DFT results

crystal  system  method  distance from the Be atom to its nearest neighbour, O (charge +1) [Å]  displacement of the Be atom from the lattice site (charge +1) [Å]  distance from the Be atom to its nearest neighbour, O (charge -1) [Å]  displacement of the Be atom from the lattice site (charge -1) [Å]
rhombohedral AlLaO3  beryllium replacing lanthanum  HSE06  1.65  1.21  1.55  1.38